Calculated properties

We ran LDA on C5 Fe1 O5 in C2/c, #15 (at 1 GPa) (remark: doubtful) and found that its hole mass (harmonic mean over directions) is 6.231 m_e.